Calculated properties

TbCu₂Si₂ [I4/mmm, #139] by r2SCAN meta-GGA => electron occupation of the 5d subshell per terbium atom 2.4, E_F-referenced center of mass of the occupied Tb 5d partial DOS -3.01 eV, electron occupation of the 3d subshell per copper atom 9.7, E_F-referenced center of mass of the occupied Cu 3d partial DOS -3.89 eV, electron occupation of the 3p subshell per silicon atom 3.2, E_F-referenced center of mass of the occupied Si 3p partial DOS -3.68 eV